Simulation summary

r2SCAN+rVV10 run on C6H6BrClKNO3S (P21/c) finished: electric field gradient (EFG) Vzz at potassium nuclei = -0.68 ×10²¹ V/m², quadrupole asymmetry parameter for potassium = 0.93, size of the K NMR quadrupolar coupling CQ = 0.986 MHz, highest nuclear quadrupole resonance frequency of potassium = 0.560 MHz, electric field gradient (EFG) Vzz at nitrogen nuclei = 12.1 ×10²¹ V/m², quadrupole asymmetry parameter for nitrogen = 0.97
r2SCAN+rVV10 run on C12H28N2O4Pd (P-1) finished: electric field gradient (EFG) Vzz at nitrogen nuclei = -4.39 ×10²¹ V/m², quadrupole asymmetry parameter for nitrogen = 0.64, size of the N NMR quadrupolar coupling CQ = 2.17 MHz, highest nuclear quadrupole resonance frequency of nitrogen = 1.98 MHz
r2SCAN+rVV10 run on Cs3 Se6 U1 Y2 (C2/m) finished: electric field gradient (EFG) Vzz at yttrium nuclei = 1.34 ×10²¹ V/m², quadrupole asymmetry parameter for yttrium = 0.04
DFT-r2SCAN run on Cu3 S2 Se2 Ta1 (Cmm2) finished: electric field gradient (EFG) Vzz at sulfur nuclei = -4.46 ×10²¹ V/m², quadrupole asymmetry parameter for sulfur = 0.09, size of the S NMR quadrupolar coupling CQ = 7.48 MHz, highest nuclear quadrupole resonance frequency of sulfur = 3.75 MHz
DFT-r2SCAN run on F6 Fr2 K1 Pd1 (I4/mmm) finished: electric field gradient (EFG) Vzz at francium nuclei = 5.61 ×10²¹ V/m², quadrupole asymmetry parameter for francium = 0.00, electric field gradient (EFG) Vzz at potassium nuclei = -1.27 ×10²¹ V/m², quadrupole asymmetry parameter for potassium = 0.00, size of the K NMR quadrupolar coupling CQ = 1.86 MHz, highest nuclear quadrupole resonance frequency of potassium = 0.928 MHz
r2SCAN+U run on Al2 As4 Cu4 Ga2 Mg1 O20 (P1) finished: electric field gradient (EFG) Vzz at magnesium nuclei = 1.99 ×10²¹ V/m², quadrupole asymmetry parameter for magnesium = 0.24, size of the Mg NMR quadrupolar coupling CQ = 9.59 MHz, highest nuclear quadrupole resonance frequency of magnesium = 2.84 MHz
r2SCAN+rVV10 run on Cl3 F1 Mg1 Tl2 (Immm) finished: electric field gradient (EFG) Vzz at fluorine nuclei = 6.34 ×10²¹ V/m², quadrupole asymmetry parameter for fluorine = 0.12
r2SCAN+rVV10 run on Ni(IO3)2·2H2O (Pbca) finished: electric field gradient (EFG) Vzz at nickel nuclei = -1.20 ×10²¹ V/m², quadrupole asymmetry parameter for nickel = 0.47, size of the Ni NMR quadrupolar coupling CQ = 4.71 MHz, highest nuclear quadrupole resonance frequency of nickel = 2.44 MHz, electric field gradient (EFG) Vzz at iodine nuclei = -52.7 ×10²¹ V/m², quadrupole asymmetry parameter for iodine = 0.05